Calculations on HfNi6Sn (P4/mmm) with DFT-r2SCAN yield an atomic volume of 12.6 A^3/atom.
With DFT (LDA), we obtain for Sc3As2S (Immm) (P = 10 GPa) an atomic volume of 17.0 A^3/atom.
Calculations on ordered In0.375Ga0.625Se0.625S0.375 (P3m1) ((0001) in-plane biaxial strain of -0.75%) with r²SCAN+D3(BJ) yield an atomic volume of 24.9 A^3/atom.
Calculations on cesium nitrite (CsNO2) (Imm2) with revPBE0 yield an atomic volume of 27.5 A^3/atom.